DFT results

r2SCAN gives an In atom (bonded to 4 O; 3.24 Å from the defect) at interstitial H (charge -1; as H on metal; nearest metals Zn at 1.6 Å, In at 2.1 Å, Zn at 2.1 Å, Ga at 3.0 Å and In at 3.2 Å) in a-InGaZnO4 (low density, 4.75 g/cc) (remark: such values missed their lab check, which had only other elements; a learned potential made the glass; usually not the lowest form at this charge) a ¹¹⁵In quadrupole coupling C_Q (eQV_zz/h) of -324 MHz and a quadrupolar asymmetry parameter ηQ of 0.48.